Th2Ni2Te in C2/m
functional: r²SCAN
spectral reflectance R(λ) at 450 nm: 44 %
spectral reflectance R(λ) at 550 nm: 42 %
spectral reflectance R(λ) at 633 nm: 41 %
spectral reflectance R(λ) at 650 nm: 41 %

NbCoPt2 in P4/mmm
functional: r²SCAN
spectral reflectance R(λ) at 450 nm: 60 %
spectral reflectance R(λ) at 550 nm: 60 %
spectral reflectance R(λ) at 633 nm: 59 %
spectral reflectance R(λ) at 650 nm: 59 %